First-principles data

formula	case	functional	remark	photon energy at which the O K-edge absorption cross section first reaches 0.25 Mb [eV]	intensity-weighted mean energy of the O K-edge absorption (528–548 eV) [eV]	energy position of peak 1 of 2 in the O K-edge X-ray absorption near-edge structure [eV]	position of the 2nd of 2 oxygen K-edge absorption peaks [eV]
amorphous InGaZnO4	O atom (neighbours Ga at 1.85 Å (which has 4 O), Ga at 1.93 Å (5 O), In at 2.09 Å (4 O)), defect-free, quenched sample 7, 1 eV broadening, energy scale calibrated to ZnO's measured peak	r2SCAN with a full core hole	such values missed their lab check; a learned potential made the glass	532.08	538.59	534.7	546.8